monoclinic GaAl₂P₃O₁₂ (C2), electrons
functional: HSE06 with spin–orbit coupling
thermoelectric power (TEP) at 300 K with doping of 1e+18 per cubic centimetre: -423 μV K⁻¹
thermoelectric power (TEP) at 300 K with doping of 1e+19 per cubic centimetre: -231 μV K⁻¹
thermoelectric power (TEP) at 300 K with doping of 1e+20 per cubic centimetre: -78 μV K⁻¹

triclinic Ca₅As₃O₁₂F (P1̄), electrons
functional: r2SCAN with spin–orbit coupling
thermoelectric power (TEP) at 300 K with doping of 1e+18 per cubic centimetre: -404 μV K⁻¹
thermoelectric power (TEP) at 300 K with doping of 1e+19 per cubic centimetre: -213 μV K⁻¹
thermoelectric power (TEP) at 300 K with doping of 1e+20 per cubic centimetre: -68 μV K⁻¹

PtSnSe4 (C2/m), electrons
functional: r2SCAN with spin–orbit coupling
remark: The undoped crystal's own electrons and holes change the coefficient by 10 μV/K or more up to 10¹⁸ per cm³ at 600 K and up to 10¹⁹ at 900 K, and the second set's often at heavier doping and lower temperature too. Those values hang on the gap, and on giving electrons and holes the same relaxation time. r2SCAN usually makes a gap too narrow. HSE06 gives these bands a gap of 0.99 eV
thermoelectric power (TEP) at 300 K with doping of 1e+18 per cubic centimetre: -592 μV K⁻¹
thermoelectric power (TEP) at 300 K with doping of 1e+19 per cubic centimetre: -395 μV K⁻¹
thermoelectric power (TEP) at 300 K with doping of 1e+20 per cubic centimetre: -211 μV K⁻¹
thermoelectric power (TEP) at 300 K with doping of 1e+21 per cubic centimetre: -86 μV K⁻¹

rhombohedral ZrPbO₃ (R3̄c), holes
functional: r2SCAN with spin–orbit coupling
thermoelectric power (TEP) at 300 K with doping of 1e+18 per cubic centimetre: 570 μV K⁻¹
thermoelectric power (TEP) at 300 K with doping of 1e+19 per cubic centimetre: 372 μV K⁻¹
thermoelectric power (TEP) at 300 K with doping of 1e+20 per cubic centimetre: 186 μV K⁻¹
thermoelectric power (TEP) at 300 K with doping of 1e+21 per cubic centimetre: 61 μV K⁻¹

rhombohedral InScSe₂ (R3̄m), electrons
functional: r2SCAN with spin–orbit coupling
remark: The undoped crystal's own electrons and holes change the coefficient by 10 μV/K or more up to 10¹⁸ per cm³ at 300 K, up to 10²⁰ at 600 K and up to 10²⁰ at 900 K, and the second set's often at heavier doping and lower temperature too. Those values, of which some even have their sign reversed, hang on the gap, and on giving electrons and holes the same relaxation time. r2SCAN usually makes a gap too narrow. HSE06 gives these bands a gap of 0.44 eV
thermoelectric power (TEP) at 300 K with doping of 1e+18 per cubic centimetre: -472 μV K⁻¹
thermoelectric power (TEP) at 300 K with doping of 1e+19 per cubic centimetre: -420 μV K⁻¹
thermoelectric power (TEP) at 300 K with doping of 1e+20 per cubic centimetre: -234 μV K⁻¹
thermoelectric power (TEP) at 300 K with doping of 1e+21 per cubic centimetre: -95 μV K⁻¹

triclinic CsGeTaS₅ (P1̄), holes
functional: HSE06 with spin–orbit coupling
thermoelectric power (TEP) at 300 K with doping of 1e+18 per cubic centimetre: 606 μV K⁻¹
thermoelectric power (TEP) at 300 K with doping of 1e+19 per cubic centimetre: 408 μV K⁻¹
thermoelectric power (TEP) at 300 K with doping of 1e+20 per cubic centimetre: 217 μV K⁻¹
thermoelectric power (TEP) at 300 K with doping of 1e+21 per cubic centimetre: 70 μV K⁻¹

rhombohedral DyCsS₂ (R3̄m), holes
functional: hybrid DFT (HSE06)
thermoelectric power (TEP) at 300 K with doping of 1e+18 per cubic centimetre: 570 μV K⁻¹
thermoelectric power (TEP) at 300 K with doping of 1e+19 per cubic centimetre: 373 μV K⁻¹
thermoelectric power (TEP) at 300 K with doping of 1e+20 per cubic centimetre: 187 μV K⁻¹
thermoelectric power (TEP) at 300 K with doping of 1e+21 per cubic centimetre: 64 μV K⁻¹

trigonal ZrP₂O₆F₂ (P3̄m1), electrons
functional: HSE06 with spin–orbit coupling
thermoelectric power (TEP) at 300 K with doping of 1e+18 per cubic centimetre: -564 μV K⁻¹
thermoelectric power (TEP) at 300 K with doping of 1e+19 per cubic centimetre: -367 μV K⁻¹
thermoelectric power (TEP) at 300 K with doping of 1e+20 per cubic centimetre: -183 μV K⁻¹
thermoelectric power (TEP) at 300 K with doping of 1e+21 per cubic centimetre: -40 μV K⁻¹

orthorhombic MgCa₂Sb₂ (Cmc2₁), electrons
functional: HSE06 with spin–orbit coupling
thermoelectric power (TEP) at 300 K with doping of 1e+18 per cubic centimetre: -382 μV K⁻¹
thermoelectric power (TEP) at 300 K with doping of 1e+19 per cubic centimetre: -194 μV K⁻¹
thermoelectric power (TEP) at 300 K with doping of 1e+20 per cubic centimetre: -58 μV K⁻¹

orthorhombic BiMgCa₂Sb (Cmc2₁), electrons
functional: HSE06 with spin–orbit coupling
thermoelectric power (TEP) at 300 K with doping of 1e+18 per cubic centimetre: -382 μV K⁻¹
thermoelectric power (TEP) at 300 K with doping of 1e+19 per cubic centimetre: -193 μV K⁻¹
thermoelectric power (TEP) at 300 K with doping of 1e+20 per cubic centimetre: -57 μV K⁻¹

CaB6 (Pm-3m), electrons
functional: r2SCAN with spin–orbit coupling
remark: The undoped crystal's own electrons and holes change the coefficient by 10 μV/K or more up to 10²⁰ per cm³ at 300 K, up to 10²⁰ at 600 K and up to 10²⁰ at 900 K, and the second set's often at heavier doping and lower temperature too. Those values, of which some even have their sign reversed, hang on the overlap, and on giving electrons and holes the same relaxation time. r2SCAN can close a real gap. HSE06 gives these bands a gap of 0.37 eV
thermoelectric power (TEP) at 300 K with doping of 1e+18 per cubic centimetre: 16 μV K⁻¹
thermoelectric power (TEP) at 300 K with doping of 1e+19 per cubic centimetre: 0 μV K⁻¹
thermoelectric power (TEP) at 300 K with doping of 1e+20 per cubic centimetre: -68 μV K⁻¹
thermoelectric power (TEP) at 300 K with doping of 1e+21 per cubic centimetre: -19 μV K⁻¹

ZnHfN2 (I-42d), holes
functional: r2SCAN with spin–orbit coupling
thermoelectric power (TEP) at 300 K with doping of 1e+18 per cubic centimetre: 712 μV K⁻¹
thermoelectric power (TEP) at 300 K with doping of 1e+19 per cubic centimetre: 514 μV K⁻¹
thermoelectric power (TEP) at 300 K with doping of 1e+20 per cubic centimetre: 323 μV K⁻¹
thermoelectric power (TEP) at 300 K with doping of 1e+21 per cubic centimetre: 153 μV K⁻¹

triclinic Al₃Na₇O₈ (P1̄), holes
functional: r2SCAN with spin–orbit coupling
remark: The holes are so heavy that they may hop rather than move in bands, which the calculation assumes
thermoelectric power (TEP) at 300 K with doping of 1e+18 per cubic centimetre: 758 μV K⁻¹
thermoelectric power (TEP) at 300 K with doping of 1e+19 per cubic centimetre: 560 μV K⁻¹
thermoelectric power (TEP) at 300 K with doping of 1e+20 per cubic centimetre: 361 μV K⁻¹
thermoelectric power (TEP) at 300 K with doping of 1e+21 per cubic centimetre: 160 μV K⁻¹

tetragonal InNi₂Zr₂Sb (I4̄2d), electrons
functional: r2SCAN with spin–orbit coupling
remark: The undoped crystal's own electrons and holes change the coefficient by 10 μV/K or more up to 10¹⁸ per cm³ at 600 K and up to 10¹⁹ at 900 K, and the second set's often at heavier doping and lower temperature too. Those values hang on the gap, and on giving electrons and holes the same relaxation time. HSE06 gives these bands a gap of 0.58 eV
thermoelectric power (TEP) at 300 K with doping of 1e+18 per cubic centimetre: -573 μV K⁻¹
thermoelectric power (TEP) at 300 K with doping of 1e+19 per cubic centimetre: -376 μV K⁻¹
thermoelectric power (TEP) at 300 K with doping of 1e+20 per cubic centimetre: -186 μV K⁻¹
thermoelectric power (TEP) at 300 K with doping of 1e+21 per cubic centimetre: -47 μV K⁻¹

rock-salt PbSe, electrons
functional: HSE06 with spin–orbit coupling
thermoelectric power (TEP) at 300 K with doping of 1e+18 per cubic centimetre: -244 μV K⁻¹
thermoelectric power (TEP) at 300 K with doping of 1e+19 per cubic centimetre: -110 μV K⁻¹
thermoelectric power (TEP) at 300 K with doping of 1e+20 per cubic centimetre: -46 μV K⁻¹

orthorhombic AuCa₂N (Cmcm), holes
functional: r2SCAN with spin–orbit coupling
remark: The undoped crystal's own electrons and holes change the coefficient by 10 μV/K or more up to 10²⁰ per cm³ at 300 K, up to 10²⁰ at 600 K and up to 10²¹ at 900 K, and the second set's often at heavier doping and lower temperature too. Those values, of which some even have their sign reversed, hang on the overlap, and on giving electrons and holes the same relaxation time. r2SCAN can close a real gap. HSE06 gives these bands no gap
thermoelectric power (TEP) at 300 K with doping of 1e+18 per cubic centimetre: 23 μV K⁻¹
thermoelectric power (TEP) at 300 K with doping of 1e+19 per cubic centimetre: 27 μV K⁻¹
thermoelectric power (TEP) at 300 K with doping of 1e+20 per cubic centimetre: 53 μV K⁻¹
thermoelectric power (TEP) at 300 K with doping of 1e+21 per cubic centimetre: 16 μV K⁻¹

tetragonal WO₃ (P4̄2₁m), electrons
functional: HSE06 with spin–orbit coupling
thermoelectric power (TEP) at 300 K with doping of 1e+18 per cubic centimetre: -491 μV K⁻¹
thermoelectric power (TEP) at 300 K with doping of 1e+19 per cubic centimetre: -298 μV K⁻¹
thermoelectric power (TEP) at 300 K with doping of 1e+20 per cubic centimetre: -133 μV K⁻¹
thermoelectric power (TEP) at 300 K with doping of 1e+21 per cubic centimetre: -20 μV K⁻¹

monoclinic Ti₄Bi₂O₁₁ (C2/c), holes
functional: HSE06 with spin–orbit coupling
thermoelectric power (TEP) at 300 K with doping of 1e+18 per cubic centimetre: 644 μV K⁻¹
thermoelectric power (TEP) at 300 K with doping of 1e+19 per cubic centimetre: 446 μV K⁻¹
thermoelectric power (TEP) at 300 K with doping of 1e+20 per cubic centimetre: 248 μV K⁻¹
thermoelectric power (TEP) at 300 K with doping of 1e+21 per cubic centimetre: 71 μV K⁻¹

InGaAl2O6 (C2/c), electrons
functional: r2SCAN with spin–orbit coupling
thermoelectric power (TEP) at 300 K with doping of 1e+18 per cubic centimetre: -359 μV K⁻¹
thermoelectric power (TEP) at 300 K with doping of 1e+19 per cubic centimetre: -174 μV K⁻¹
thermoelectric power (TEP) at 300 K with doping of 1e+20 per cubic centimetre: -50 μV K⁻¹

C4H6FKN2O6S (P-1), electrons
functional: r2SCAN with spin–orbit coupling
remark: The electrons are so heavy that they may hop rather than move in bands, which the calculation assumes
thermoelectric power (TEP) at 300 K with doping of 1e+18 per cubic centimetre: -735 μV K⁻¹
thermoelectric power (TEP) at 300 K with doping of 1e+19 per cubic centimetre: -537 μV K⁻¹
thermoelectric power (TEP) at 300 K with doping of 1e+20 per cubic centimetre: -338 μV K⁻¹
thermoelectric power (TEP) at 300 K with doping of 1e+21 per cubic centimetre: -131 μV K⁻¹

rock-salt CsF (Fm-3m), holes
functional: HSE06 with spin–orbit coupling
thermoelectric power (TEP) at 300 K with doping of 1e+18 per cubic centimetre: 744 μV K⁻¹
thermoelectric power (TEP) at 300 K with doping of 1e+19 per cubic centimetre: 546 μV K⁻¹
thermoelectric power (TEP) at 300 K with doping of 1e+20 per cubic centimetre: 349 μV K⁻¹
thermoelectric power (TEP) at 300 K with doping of 1e+21 per cubic centimetre: 165 μV K⁻¹

monoclinic CaSr₅O₆ (C2/m), electrons
functional: r2SCAN with spin–orbit coupling
thermoelectric power (TEP) at 300 K with doping of 1e+18 per cubic centimetre: -520 μV K⁻¹
thermoelectric power (TEP) at 300 K with doping of 1e+19 per cubic centimetre: -323 μV K⁻¹
thermoelectric power (TEP) at 300 K with doping of 1e+20 per cubic centimetre: -143 μV K⁻¹
thermoelectric power (TEP) at 300 K with doping of 1e+21 per cubic centimetre: -36 μV K⁻¹

PtP2O6F2 (P-3), holes
functional: HSE06 with spin–orbit coupling
remark: The holes are so heavy that they may hop rather than move in bands, which the calculation assumes
thermoelectric power (TEP) at 300 K with doping of 1e+18 per cubic centimetre: 844 μV K⁻¹
thermoelectric power (TEP) at 300 K with doping of 1e+19 per cubic centimetre: 646 μV K⁻¹
thermoelectric power (TEP) at 300 K with doping of 1e+20 per cubic centimetre: 448 μV K⁻¹
thermoelectric power (TEP) at 300 K with doping of 1e+21 per cubic centimetre: 249 μV K⁻¹

YInS3 (P21/m), electrons
functional: r2SCAN with spin–orbit coupling
thermoelectric power (TEP) at 300 K with doping of 1e+18 per cubic centimetre: -481 μV K⁻¹
thermoelectric power (TEP) at 300 K with doping of 1e+19 per cubic centimetre: -286 μV K⁻¹
thermoelectric power (TEP) at 300 K with doping of 1e+20 per cubic centimetre: -113 μV K⁻¹
thermoelectric power (TEP) at 300 K with doping of 1e+21 per cubic centimetre: -30 μV K⁻¹

orthorhombic PdBaS₂ (Cmcm), electrons
functional: HSE06 with spin–orbit coupling
thermoelectric power (TEP) at 300 K with doping of 1e+18 per cubic centimetre: -411 μV K⁻¹
thermoelectric power (TEP) at 300 K with doping of 1e+19 per cubic centimetre: -220 μV K⁻¹
thermoelectric power (TEP) at 300 K with doping of 1e+20 per cubic centimetre: -77 μV K⁻¹
thermoelectric power (TEP) at 300 K with doping of 1e+21 per cubic centimetre: -68 μV K⁻¹

orthorhombic CuYCaSeS₂ (Cmcm), electrons
functional: HSE06 with spin–orbit coupling
thermoelectric power (TEP) at 300 K with doping of 1e+18 per cubic centimetre: -473 μV K⁻¹
thermoelectric power (TEP) at 300 K with doping of 1e+19 per cubic centimetre: -278 μV K⁻¹
thermoelectric power (TEP) at 300 K with doping of 1e+20 per cubic centimetre: -106 μV K⁻¹
thermoelectric power (TEP) at 300 K with doping of 1e+21 per cubic centimetre: -26 μV K⁻¹

triclinic Cd₂P₂O₇ (P1̄), electrons
functional: HSE06 with spin–orbit coupling
thermoelectric power (TEP) at 300 K with doping of 1e+18 per cubic centimetre: -387 μV K⁻¹
thermoelectric power (TEP) at 300 K with doping of 1e+19 per cubic centimetre: -198 μV K⁻¹
thermoelectric power (TEP) at 300 K with doping of 1e+20 per cubic centimetre: -61 μV K⁻¹

rhombohedral Be₂PbK₂F₈ (R3̄m), electrons
functional: HSE06 with spin–orbit coupling
thermoelectric power (TEP) at 300 K with doping of 1e+18 per cubic centimetre: -713 μV K⁻¹
thermoelectric power (TEP) at 300 K with doping of 1e+19 per cubic centimetre: -515 μV K⁻¹
thermoelectric power (TEP) at 300 K with doping of 1e+20 per cubic centimetre: -318 μV K⁻¹
thermoelectric power (TEP) at 300 K with doping of 1e+21 per cubic centimetre: -133 μV K⁻¹

trigonal Nb₆Mg₃O₁₁ (P3̄m1), electrons
functional: HSE06 with spin–orbit coupling
thermoelectric power (TEP) at 300 K with doping of 1e+18 per cubic centimetre: -620 μV K⁻¹
thermoelectric power (TEP) at 300 K with doping of 1e+19 per cubic centimetre: -422 μV K⁻¹
thermoelectric power (TEP) at 300 K with doping of 1e+20 per cubic centimetre: -232 μV K⁻¹
thermoelectric power (TEP) at 300 K with doping of 1e+21 per cubic centimetre: -73 μV K⁻¹

orthorhombic GaSrAs (Pnma), holes
functional: HSE06 with spin–orbit coupling
thermoelectric power (TEP) at 300 K with doping of 1e+18 per cubic centimetre: 37 μV K⁻¹
thermoelectric power (TEP) at 300 K with doping of 1e+19 per cubic centimetre: 45 μV K⁻¹
thermoelectric power (TEP) at 300 K with doping of 1e+20 per cubic centimetre: 49 μV K⁻¹
thermoelectric power (TEP) at 300 K with doping of 1e+21 per cubic centimetre: 11 μV K⁻¹

KMgH3 (Pm-3m), holes
functional: r2SCAN with spin–orbit coupling
thermoelectric power (TEP) at 300 K with doping of 1e+18 per cubic centimetre: 567 μV K⁻¹
thermoelectric power (TEP) at 300 K with doping of 1e+19 per cubic centimetre: 370 μV K⁻¹
thermoelectric power (TEP) at 300 K with doping of 1e+20 per cubic centimetre: 184 μV K⁻¹
thermoelectric power (TEP) at 300 K with doping of 1e+21 per cubic centimetre: 57 μV K⁻¹

monoclinic ZrK₂Ge₂O₇ (C2/c), electrons
functional: r2SCAN with spin–orbit coupling
thermoelectric power (TEP) at 300 K with doping of 1e+18 per cubic centimetre: -407 μV K⁻¹
thermoelectric power (TEP) at 300 K with doping of 1e+19 per cubic centimetre: -216 μV K⁻¹
thermoelectric power (TEP) at 300 K with doping of 1e+20 per cubic centimetre: -72 μV K⁻¹
thermoelectric power (TEP) at 300 K with doping of 1e+21 per cubic centimetre: -41 μV K⁻¹